{"formula": "monoclinic HfO₂", "case": "Sn_Hf-Liᵢ pair, charge 0, spin 1/2, about C1 symmetry, nucleus: O with 3 Hf at 2.15 to 2.23 Å and 1 Sn at 2.17 Å, 2.17 Å from the atom with the most spin", "xc": "r2SCAN on HSE06 geometries", "remark": "this charge is never the stable one", "quadrupole coupling eQVzz/h of ¹⁷O [MHz]": -1.41, "net spin on the atom (in its Voronoi cell) [electrons]": 0.070}